| Crystal | Space group | System | Theory | Remark | Ionisation energy [eV] |
|---|---|---|---|---|---|
| Cu2CaS2 | P-3m1 | (11-20) facet, 15.4 Å slab | r²SCAN | - | 4.01 |
| Bi2BaF12 | P-1 | atomically thin sheet, layer count 1 | rVV10 | - | 10.60 |
| Ca2MgWO6 | P21/c | (010) surface, 11.1 Å film | HISS+SOC | - | 7.09 |
| BeRbCl3 | Cmc21 | (010) facet, 13.7 Å slab | HSE12s | - | 7.84 |
| BiCuSrS3 | P21/m | (001) facet, 8.4 Å slab | r²SCAN | - | 4.71 |
| BiSb3Se6 | P21/m | (100) facet, 11.4 Å slab | PBEsol | - | 5.06 |
| Sc2O2ClBr | Pmm2 | atomically thin sheet, layer count 1 | HSE06+D3 | doubtful | 8.21 |
| SnPb4Se4Te | R-3m | (11-20) facet, 6.5 Å slab | HSE06 | - | 4.15 |
| Ag2TeI6 | P-31m | atomically thin sheet, layer count 1 | PBEsol+D3 | - | 5.61 |
| Hf2Sn3Se10 | C2/m | sheet, 2 layers | HSE06+D3(BJ) | - | 6.36 |
| ZnSnSeTe | P63mc | atomically thin sheet, layer count 1 | rVV10 | doubtful | 6.17 |
| ordered Ga0.8Al0.2Sb | I-4 | (100) facet, 9.7 Å slab | WC | - | 4.74 |
| Ba2PoMnO6 | Fm-3m | (110) surface, 11.6 Å film | HSE06 | not the ground state | 5.36 |
| SrH2S2 | P-3m1 | atomically thin sheet, layer count 1 | HSEsol | - | 5.98 |
| HfAg2Cl6 | P-31m | atomically thin sheet, layer count 1 | optB88-vdW | - | 7.14 |
| TiZr2O6 | P42/mnm | (100) facet, 7.1 Å slab | LDA | - | 7.83 |
| V2O5 | P21/c | atomically thin sheet, 2-layer-thick film | LDA | - | 9.01 |
| SnBiSe3 | P21/m | (010) surface, 4.0 Å film | HSE06 | - | 4.80 |
| TlKI2 | R-3m | (11-20) facet, 12.3 Å slab | HSE06 | - | 5.69 |
| TeO3 | - | atomically thin sheet | HSEsol | - | 10.55 |
| Pd2FeO6 | - | neutral Pd-on-Fe antisite (PdFe) in a sheet, periodic cell with 36 atoms | r2SCAN+rVV10 | doubtful: the cells may differ in a second way, such as a distortion that only some of them made, so their differences needn't come from the stated change | 7.41 |
| In2NaI3 | Immm | (001) facet, 7.2 Å slab | HSE06 | - | 5.45 |
| In2SSe2 | - | sheet | HSE06 | - | 6.76 |
| Pt3SnS8 | P2/m | atomically thin sheet, 3-layer-thick film | r2SCAN+D3(BJ) | - | 6.23 |